Simulation summary

| crystal | symmetry | method | remark | transport spin polarization for the optimal current direction [%] | maximum altermagnetic spin splitting [eV] | average AM spin splitting [eV] |
|---|---|---|---|---|---|---|
| Mn2TiSe4 | Cmmm | DFT (r2SCAN) | not an altermagnet, but too close in energy to one to be ranked | 0.00 | 0.00 | 0.000 |
| Cu2ZrO4 | I41/a | DFT (r2SCAN) | not an altermagnet, but too close in energy to one to be ranked | 0.00 | 0.00 | 0.000 |
| Ni6FeO7 | R-3 | r2SCAN+U | not an altermagnet | 0.00 | 0.00 | 0.000 |
| Cu2SiO4 | P42/nnm | r2SCAN+U+rVV10 | not an altermagnet | 0.00 | 0.00 | 0.000 |